DFT results

r2SCAN run on orthorhombic MgPrPtIn3 [Pmma, no. 51] finished: magnetic moment = 0.41 μB/atom
r²SCAN+rVV10 run on Rh3Ni4 [I4/mmm], (101) surface, 7.8 Å film finished: magnetic moment = 0.92 μB/atom
PBEsol run on orthorhombic EuF3(100) [Pnma, no. 62], 9.9 Å thick film finished: magnetic moment = 1.50 μB/atom
PBEsol+SOC run on rhombohedral NaHoS2 [R-3m, no. 166] (remark: not the ground state) finished: magnetic moment = 0.97 μB/atom